Calculated properties

Within derived from a search for surface states (r²SCAN), Cu3Ga3Si5P8S4 [I-4, No. 82] is found to have a semi-local surface gap normalised to the bulk value, Eg,surf/Eg,bulk of 100 %.

Within derived from a search for surface states (r²SCAN+rVV10), AgMgBeAlTe4 [Pc, No. 7] (remark: may differ on a face or cut of like energy) is found to have a semi-local surface gap normalised to the bulk value, Eg,surf/Eg,bulk of 100 %.